DFT results

r2SCAN with hybrid band edges predicts that amorphous Sc0.9Ti0.1O1.55 on 4H-SiC (remark: a learned potential made the glass) has a valence band offset (semiconductor relative to the insulator) of 2.22 eV. r2SCAN with HSE06 band edges predicts that an Ir/amorphous ZrO2 stack (remark: a learned potential made the glass; doubtful) has a hole barrier height of 3.11 eV. r2SCAN with HSE06 band edges gives Ir3Si on amorphous Al2O3 (remark: a learned potential made the glass; doubtful) a hole barrier height of 3.52 eV. r2SCAN with hybrid band edges gives amorphous Al0.6Si0.4O1.03N0.44 on GaN (remark: a learned potential made the glass) a valence band offset (semiconductor relative to the insulator) of 0.623 eV. r2SCAN with HSE06 band edges predicts that an IrV/amorphous ZrO2 stack (remark: a learned potential made the glass; doubtful) has a hole barrier height of 3.59 eV. r2SCAN+rVV10 with HSE06 band edges gives the Pmmn Cu3Sn (100)/Fm-3m PbTe (111) interface (remark: this method failed a lab check: a barrier's change between two metals on one substrate) a hole barrier height of 0.316 eV. r2SCAN+rVV10 with HSE06 band edges predicts that Fm-3m LuS(100) on Pbca PdSe2(001) (remark: this method failed a lab check: a barrier's change between two metals on one substrate) has a hole barrier height of 0.399 eV. r2SCAN with HSE06 band edges predicts that a CoCr/amorphous HfSiO4 stack (remark: a learned potential made the glass; doubtful) has a hole barrier height of 4.50 eV. r2SCAN with HSE06 band edges predicts that PbTi on amorphous ZrO2 (remark: a learned potential made the glass; doubtful) has a hole barrier height of 4.02 eV. r2SCAN with HSE06 band edges predicts that TiV on amorphous HfO2 (remark: a learned potential made the glass; doubtful) has a hole barrier height of 4.17 eV. r2SCAN with HSE06 band edges gives Al3Nb on amorphous SiO2 (remark: a learned potential made the glass; doubtful) a hole barrier height of 5.37 eV. r2SCAN with HSE06 band edges predicts that an Y3Ag/amorphous SiO2 stack (remark: a learned potential made the glass; doubtful) has a hole barrier height of 5.94 eV.